DFT (r2SCAN) gives CsTa6Nb12C9O6 (space group P-31m) a net magnetization of 0.00 μB per atom.
DFT (r2SCAN) predicts that Hf₄GaBi₂N₂ (space group P6₃/mmc) has a density ρ of 12.07 g/cm3, a decomposition energy ΔEd (compound minus competing phases) of 73 meV/atom, a cohesive energy of 5.70 eV/atom and a total density of states (TDOS) at EF of 0.30 per eV per atom.
r2SCAN+rVV10 predicts that LiMg₂(OH)₂F₃ (space group P3m1) has a calculated energy gap of 4.56 eV.
hybrid DFT (HSE06) predicts that RaAg₂SiS₄ (space group P3₁21) has a calculated energy gap of 2.79 eV.
r2SCAN+rVV10 predicts that Cs₂ZnTe₂ (space group P4₂/mcm) has a cell volume per atom of 41.5 Å³ per atom.
DFT (r2SCAN) predicts that Sm₃Y₂Pt₂Pb (space group I4̄2m) has an incompressibility of 65 GPa.
r2SCAN+rVV10 gives PbMnF₈ (space group C2/m) a site magnetic moment (max.) of 2.35 μB, a volume magnetization μ0M of 0.00 T and a magnetic energy difference ΔE = E_other − EFM (lowest-energy other order) of -1 meV per magnetic atom.
r2SCAN+rVV10 predicts that Al₂₃O₇ (space group P3m1) has a shear elastic modulus of 67 GPa and an elastic modulus of 168 GPa.
r2SCAN+U predicts that the (1 0 0) NbV₇F₁₆ surface (space group Immm) has a surface energy of 0.78 J/m^2.
r2SCAN0 predicts that Y₂NF₃ (space group I4̄2d) has a formation energy from the elements of -3.67 eV/atom.
r2SCAN+rVV10 gives BaCa₄Te₅ (space group P6₃/mmc) a net magnetization of 0.00 μB per atom.
DFT (r2SCAN) predicts that B-type lutetium disilicate has a formation energy from the elements of -3.45 eV/atom.